r2SCAN ΔSCF on r2SCAN+rVV10 geometries run on bare m-HfO2(-111) surface, surface Hf atom (bonded to 6 O, and to O of the adsorbate; 1.3 Å below the adsorbate-free surface's top heavy atom; one of 2 alike) beside reacted HCOOH (split into CHO2 (on Hf) and H (on O)), areal coverage of 0.76 per square nanometer (remark: its lab check passed, but had no case like this; other products may be lower; less sure for a transition metal in a compound) finished: core-level Hf 4f7/2 binding-energy shift (relative to the substrate's own line) = 0.10 eV, initial-state part of the Hf 4f7/2 shift (relative to the substrate's own line) = -0.01 eV, final-state (screening) part of the Hf 4f7/2 shift (relative to the substrate's own line) = 0.11 eV